Calculated properties

Formula  Case  Functional  Remark  ⁷¹Ga quadrupolar coupling constant C_Q [MHz]  Asymmetry parameter η of the electric field gradient tensor
amorphous Ga2O3  Ga atom (bonded to 5 O at 1.85 to 2.02 Å) (the 3rd highest in coupling of 3 such), defect-free, melt-quenched sample 2  r2SCAN  such values missed their lab check; a learned potential made the glass  -15.4  0.17